First-principles data

Compound, Space group, Method, net magnetization [μ_B/atom]
orthorhombic yttrium tungstate, -, r2SCAN+rVV10, 0.00
AgBe2BTe4, I-42m, DFT-r2SCAN, 0.00
GaAgOS, No. 14, DFT-r2SCAN, 0.00
BP7O10N6, No. 1, DFT-r2SCAN, 0.00